First-principles data

Within r²SCAN, an O atom (neighbours Ga at 1.84 Å (which has 4 O), Zn at 1.96 Å (4 O), In at 2.16 Å (5 O), Zn at 2.18 Å (5 O)) in a-InGaZnO$_{4}$ at a low density of 5.53 g/cm³ (defect-free, melt-quenched sample 6) (remark: not checked against measurements; a learned potential made the glass) is found to have an initial-state O 1s binding-energy shift (relative to its element's mean in the defect-free film) of 0.27 eV.